First-principles data

| Compound | System | Functional | Remark | Result |
|---|---|---|---|---|
| gas-phase reaction ZnMe(nPr) → ZnHMe + propene | - | PBE0-D3(BJ) | not checked against measurements | reaction enthalpy ΔHr at T = 298 K 102.7 kJ/mol; ΔrS(298 K, 1 bar) 138 J/(mol K) |
| non-crystalline In–Ga–Zn oxide with [In]:[Ga]:[Zn] = 3:1:1 | In atom (neighbours O at 2.08, 2.10, 2.11, 2.16, 2.29 and 2.58 Å; nearest metal Zn at 2.92 Å; 4.84 Å from the defect) at an O vacancy (charge +1; the missing O was bonded to 3 In; nearest metals In at 1.9 Å, In at 2.1 Å, In at 2.7 Å, Zn at 3.2 Å and In at 3.6 Å) | r2SCAN | not checked against measurements; a learned potential made the glass; this method's Ga and In couplings were 30 to 70% too small in two measured radicals; the isotropic part lacks core polarization; this form is never the stable one in HSE06 | isotropic hyperfine constant A_iso of ¹¹⁵In 31.9 MHz; smallest-magnitude principal value of the ¹¹⁵In hyperfine tensor 29.9 MHz; ¹¹⁵In hyperfine coupling tensor principal component (intermediate in magnitude) 30.1 MHz; largest-magnitude principal value of the ¹¹⁵In hyperfine tensor 35.5 MHz |
| dissociative electron attachment to gas-phase CHI₂ yielding H⁻ and CI₂ | - | B2GP-PLYP-D3(BJ)//ωB97X-D3(BJ) | not checked against measurements | reaction threshold energy from thermochemistry at 0 K 3.34 eV |
| SiI3N(C(CH3)(NCH(CH3)2))(CH(CH3)2) adsorbed on Ni-terminated δ-Ni2Si(100) (axes b < a < c) | - | detailed balance with unit sticking on rev-vdW-DF2 | this method missed its lab check on binding energies; a lower, chelated state may have been missed | log10 of the desorption rate constant in s⁻¹ at 200 °C -0.2; log10 of the desorption rate constant in s⁻¹ at 300 °C 3.3; log10 of the desorption rate constant in s⁻¹ at 400 °C 5.8 |